DFT results

Within PBEsol, randomly placed Co vacancies in Co2Si [Pnma] (3.1 per 100 lattice sites, or 5% of the Co sites, begun with parallel moments) (remark: any ferromagnetism of this host is weak, and may not be real) is found to have a mean absolute local magnetic moment of 0.12 μB and a highest absolute value of the atom-resolved magnetic moments m_i of 0.49 μB.